Calculated properties

wurtzite AlN (P63mc), Pt on Al's site, charge -1, spin 1, about Cs symmetry, nucleus: N with 4 Al at 1.90 to 1.91 Å, 3.05 Å from the atom with the most spin by DD-PBE0 on HSE06 geometries → a_iso(¹⁴N) 6.50 MHz, axial part b of the ¹⁴N hyperfine interaction (A∥ = a_iso + 2b) 1.03 MHz, spin-up minus spin-down electron count in the atom's Voronoi cell 0.044 electrons
hexagonal BN, C–O defect pair (C_N–O_N), at the measured lattice, charge +1, spin 1/2, about Cs symmetry, nucleus: N with 3 B at 1.40 to 1.48 Å, 2.53 Å from the atom with the most spin by PBEsol on HSE06 geometries → a_iso(¹⁴N) 0.63 MHz, axial part b of the ¹⁴N hyperfine interaction (A∥ = a_iso + 2b) 2.71 MHz, CQ(¹⁴N) -0.57 MHz, spin-up minus spin-down electron count in the atom's Voronoi cell 0.051 electrons